First-principles data

Mg3Pd4Ga2 (space group P-3m1), biaxially strained by +2.4% in the (0001) plane; DFT (PBEsol) (remark: doubtful); energy difference ΔE with respect to the unstrained lattice: 12.30 meV per atom
ZrSnSi2O8 (space group I-4), biaxially strained by -3% in the (001) plane; rigid-ion Morse (force field); energy difference ΔE with respect to the unstrained lattice: 34.26 meV per atom; average in-plane normal stress (+ tensile, − compressive): -19.00 GPa
Ga2Al2NP3 (space group P3m1), +3% axial strain in the [0001] direction; GFN1-xTB (tight binding); energy difference ΔE with respect to the unstrained lattice: 6.723 meV per atom; σ (uniaxial, tension positive): 3.558 GPa
Cr6GaGe (space group Pm-3), +2.4% biaxial strain in the (001) plane, other dimensions held; MACE-MPA-0 (machine-learned potential); energy difference ΔE with respect to the unstrained lattice: 20.42 meV per atom; average in-plane normal stress (+ tensile, − compressive): 10.54 GPa
HfTiNbSn (space group P4mm), biaxially strained by +0.8% in the (001) plane; PET-OMAD-S (machine-learned potential); energy difference ΔE with respect to the unstrained lattice: 1.394 meV per atom; average in-plane normal stress (+ tensile, − compressive): 1.467 GPa
Zr3HfO8 (space group Pmm2), +3% shear strain between [100] and [010]; DFT (PBEsol); energy difference ΔE with respect to the unstrained lattice: 5.389 meV per atom; shear stress: 5.215 GPa
PbSnTe2 (space group P4/mmm), (001) biaxial strain, ε∥ = -2.25%, ε⊥ = 0; DFT (PBEsol); energy difference ΔE with respect to the unstrained lattice: 15.09 meV per atom; average in-plane normal stress (+ tensile, − compressive): -3.551 GPa
Cs3RhF6 (space group C2/m), +2% axial strain along [010] at fixed cross-section; DFT (PBEsol); energy difference ΔE with respect to the unstrained lattice: 0.626 meV per atom; σ (uniaxial, tension positive): 0.864 GPa